DFT results

formula, space group, functional, calculated band gap [eV]
Ca2Pd2Si, "Fdd2, no. 43", LDA, 0.0